DFT results

Formula & Space group & Theory & Mean distance from the Co site to its 12 nearest neighbours [Å] \\
\hline
TaCo & P21/m & r2SCAN & 2.761 \\
NiPdFeCo & P2/m & PBEsol & 2.560 \\
γ2-Zn$_{13}$Co & - & PBEsol & 2.534 \\